First-principles data

[SevenNet-l3i5 (machine-learned potential)] Ca₃SeO₆ (R3̄): elastic constant C44 = 37.64 GPa, Poisson's ratio from the Hill-averaged bulk and shear moduli = 0.302, polycrystalline longitudinal elastic wave velocity v_l = 6.659 km s⁻¹, transverse sound velocity v_t of the polycrystalline aggregate = 3.544 km s⁻¹, Θ_D (elastic) = 504.6 K
[optPBE-vdW] Sc3Ga (Pm-3m): elastic constant C44 = 41.43 GPa, Poisson's ratio from the Hill-averaged bulk and shear moduli = 0.263, polycrystalline longitudinal elastic wave velocity v_l = 5.276 km s⁻¹, transverse sound velocity v_t of the polycrystalline aggregate = 2.990 km s⁻¹, Θ_D (elastic) = 358.9 K
[MACE-MPA-0+D3(BJ) (machine-learned potential)] Bi3InS6 (R3m): elastic constant C44 = 14.58 GPa, Poisson's ratio from the Hill-averaged bulk and shear moduli = 0.296
[SevenNet-l3i5 (machine-learned potential)] Pt₅Au (P6̄2m): elastic constant C44 = 40.70 GPa, Poisson's ratio from the Hill-averaged bulk and shear moduli = 0.388, polycrystalline longitudinal elastic wave velocity v_l = 3.617 km s⁻¹, transverse sound velocity v_t of the polycrystalline aggregate = 1.547 km s⁻¹, Θ_D (elastic) = 205.8 K
[SevenNet-0 (machine-learned potential)] Pb₂LiCuS₂F₂ (P4̄m2): elastic constant C44 = 18.39 GPa, Poisson's ratio from the Hill-averaged bulk and shear moduli = 0.337, polycrystalline longitudinal elastic wave velocity v_l = 3.414 km s⁻¹, transverse sound velocity v_t of the polycrystalline aggregate = 1.695 km s⁻¹, Θ_D (elastic) = 219.0 K
[PET-OMAD-S (machine-learned potential)] Sc₅As₄Se (I4/m): elastic constant C44 = 38.33 GPa, Poisson's ratio from the Hill-averaged bulk and shear moduli = 0.244, polycrystalline longitudinal elastic wave velocity v_l = 5.609 km s⁻¹, transverse sound velocity v_t of the polycrystalline aggregate = 3.265 km s⁻¹, Θ_D (elastic) = 398.7 K
[PBEsol] MgPb₃Sn₂Se₆ (P3m1): elastic constant C44 = 44.74 GPa, Poisson's ratio from the Hill-averaged bulk and shear moduli = 0.275, polycrystalline longitudinal elastic wave velocity v_l = 3.670 km s⁻¹, transverse sound velocity v_t of the polycrystalline aggregate = 2.044 km s⁻¹, Θ_D (elastic) = 227.6 K
[PET-OMat-S (machine-learned potential)] Pb₂TiBiSe₆ (R3̄): elastic constant C44 = 19.68 GPa, Poisson's ratio from the Hill-averaged bulk and shear moduli = 0.340, polycrystalline longitudinal elastic wave velocity v_l = 2.861 km s⁻¹, transverse sound velocity v_t of the polycrystalline aggregate = 1.410 km s⁻¹, Θ_D (elastic) = 153.2 K
[PET-OMat-S (machine-learned potential)] Fe₅Ge (P3̄m1): elastic constant C44 = 57.63 GPa, Poisson's ratio from the Hill-averaged bulk and shear moduli = 0.296, polycrystalline longitudinal elastic wave velocity v_l = 5.213 km s⁻¹, transverse sound velocity v_t of the polycrystalline aggregate = 2.804 km s⁻¹, Θ_D (elastic) = 410.7 K
[SevenNet-0 (machine-learned potential)] BeMn₃Te₄ (P4̄m2) (remark: not the ground state): elastic constant C44 = 13.45 GPa, Poisson's ratio from the Hill-averaged bulk and shear moduli = 0.379, polycrystalline longitudinal elastic wave velocity v_l = 3.445 km s⁻¹, transverse sound velocity v_t of the polycrystalline aggregate = 1.521 km s⁻¹, Θ_D (elastic) = 164.8 K
[PET-OMAD-S (machine-learned potential)] Pt₃Cu₄ (R3m): elastic constant C44 = 50.40 GPa, Poisson's ratio from the Hill-averaged bulk and shear moduli = 0.334, polycrystalline longitudinal elastic wave velocity v_l = 4.437 km s⁻¹, transverse sound velocity v_t of the polycrystalline aggregate = 2.216 km s⁻¹, Θ_D (elastic) = 313.4 K
[PET-OMAD-S (machine-learned potential)] Cs₂Sr₂PAs (P4mm): elastic constant C44 = 3.99 GPa, Poisson's ratio from the Hill-averaged bulk and shear moduli = 0.311, polycrystalline longitudinal elastic wave velocity v_l = 2.780 km s⁻¹, transverse sound velocity v_t of the polycrystalline aggregate = 1.457 km s⁻¹, Θ_D (elastic) = 143.6 K
[PET-OMAD-S (machine-learned potential)] Pb₃CdSnTe₅ (R3m): elastic constant C44 = 26.99 GPa, Poisson's ratio from the Hill-averaged bulk and shear moduli = 0.322, polycrystalline longitudinal elastic wave velocity v_l = 2.852 km s⁻¹, transverse sound velocity v_t of the polycrystalline aggregate = 1.460 km s⁻¹, Θ_D (elastic) = 154.1 K
[SevenNet-0 (machine-learned potential)] Ti2V3Mo (R-3m) (remark: doubtful: it relaxed to a cell whose proportions differ from the given one's by over 8%): elastic constant C44 = 32.91 GPa, Poisson's ratio from the Hill-averaged bulk and shear moduli = 0.403, polycrystalline longitudinal elastic wave velocity v_l = 5.684 km s⁻¹, transverse sound velocity v_t of the polycrystalline aggregate = 2.292 km s⁻¹, Θ_D (elastic) = 310.7 K
[PET-OMAD-S (machine-learned potential)] Zr₄VN₅ (R3̄m): elastic constant C44 = 180.6 GPa, Poisson's ratio from the Hill-averaged bulk and shear moduli = 0.278, polycrystalline longitudinal elastic wave velocity v_l = 7.631 km s⁻¹, transverse sound velocity v_t of the polycrystalline aggregate = 4.233 km s⁻¹, Θ_D (elastic) = 629.4 K
[PBEsol] ScAgZn2 (Fm-3m): elastic constant C44 = 72.27 GPa, Poisson's ratio from the Hill-averaged bulk and shear moduli = 0.317, polycrystalline longitudinal elastic wave velocity v_l = 4.579 km s⁻¹, transverse sound velocity v_t of the polycrystalline aggregate = 2.373 km s⁻¹, Θ_D (elastic) = 313.6 K